Computed values

According to HSE06, Ni at the Pd position (Ni_Pd) in Rb₂PdCl₄F₂ in #12 (substitution level 1/4) has a calculated maximum gap around the Fermi energy of 1.952 eV and a calculated energy separation between the highest filled and lowest empty states of 1.952 eV.
At the WC level, CdAl₄P₄Se in #160 shows a calculated maximum gap around the Fermi energy of 1.379 eV and a calculated energy separation between the highest filled and lowest empty states of 1.379 eV.
According to PBEsol, RbBr₂Cl in #2 has a calculated maximum gap around the Fermi energy of 2.175 eV and a calculated energy separation between the highest filled and lowest empty states of 2.175 eV.
At the r2SCAN level, Ti at the W position (Ti_W) (5-fold site) in α-La₂W₂O₉ (substitution level 1/4) shows a calculated maximum gap around the Fermi energy of 3.751 eV and a calculated energy separation between the highest filled and lowest empty states of 3.751 eV.
At the PBEsol level, SrH₄O₂I₂ in #12 shows a calculated maximum gap around the Fermi energy of 4.279 eV and a calculated energy separation between the highest filled and lowest empty states of 4.279 eV.
At the HSE06+D3(BJ) level, neutral In on the Ga site (In_Ga) (site 1 of 3) in In₃Ga₃Se₅Te in #156 (supercell size: 48 atoms) shows a calculated maximum gap around the Fermi energy of 1.082 eV and a calculated energy separation between the highest filled and lowest empty states of 1.082 eV.
At the PBEsol level, Te at the I position (Te_I) (4-fold site) in monoclinic europium(II) iodide (substitution level 1/16) shows a calculated maximum gap around the Fermi energy of 1.239 eV and a calculated energy separation between the highest filled and lowest empty states of 0.000 eV.
Measurements on BaSnO3 (Pm-3m) find a band gap of 3.1 eV (perovskite). According to PBEsol+SOC, cubic perovskite barium stannate has a calculated maximum gap around the Fermi energy of 0.845 eV and a calculated energy separation between the highest filled and lowest empty states of 0.845 eV.
According to HSE06, Mg at the Zn position (Mg_Zn) in Hg₂Zn₂Se₃Te in #115 (substitution level 1/8) has a calculated maximum gap around the Fermi energy of 0.610 eV and a calculated energy separation between the highest filled and lowest empty states of 0.610 eV.
At the HSE06 level, Mg at the Sb position (Mg_Sb) (site 1 of 3) in LiSb₃O₄Cl₂ in #38 (substitution level 1/9) shows a calculated maximum gap around the Fermi energy of 3.440 eV and a calculated energy separation between the highest filled and lowest empty states of 0.000 eV.
According to r2SCAN, neutral Li at an interstitial site (Liᵢ) in Cd₇ZnS₈ in #44 (supercell size: 32 atoms) has a calculated maximum gap around the Fermi energy of 0.704 eV and a calculated energy separation between the highest filled and lowest empty states of 0.000 eV.
At the HSE06 level, Au at the Pd position (Au_Pd) (6-fold site) in MgPd₃O₆ in #65 (substitution level 1/12) (remark: doubtful) shows a calculated maximum gap around the Fermi energy of 0.952 eV.
At the AM05 level, In₂AlP₃ in #20 shows a calculated maximum gap around the Fermi energy of 1.365 eV and a calculated energy separation between the highest filled and lowest empty states of 1.365 eV.
In the lab, undoped ZnGeN2 (Pna21) shows a band gap of 3.2 eV. At the HSE06 level, Au at the Zn position (Au_Zn) in orthorhombic zinc germanium nitride in #33 (substitution level 1/8) shows a calculated maximum gap around the Fermi energy of 1.112 eV, a calculated energy separation between the highest filled and lowest empty states of 1.038 eV, a net spin magnetic moment per cell of 1 Bohr magnetons and a largest local magnetic moment (spin contribution) of 0.357 Bohr magnetons.
When undoped Si3N4 (γ, spinel, Fd-3m) is measured, the band gap is 5.05 eV (direct). According to r2SCAN+SOC, Sb substituting for Si (4-fold site) in gamma-Si3N4 in Fd-3m (16.7% Sb) has a calculated maximum gap around the Fermi energy of 2.578 eV and a calculated energy separation between the highest filled and lowest empty states of 0.000 eV.
At the HSE06 level, neutral Cu at an interstitial site (Cuᵢ) in RbLiTeCl₆ in #149 (supercell size: 27 atoms) (remark: doubtful: the cell, or its vacuum, may be too small for this result) shows a calculated maximum gap around the Fermi energy of 1.513 eV and a calculated energy separation between the highest filled and lowest empty states of 0.000 eV.